Computed values

Q: What does hybrid DFT (HSE06) give for rubidium potassium lithium arsenide (RbKLiAs) [P2$_{1}$/m]?
A: The atomic volume is 32.2 A^3/atom.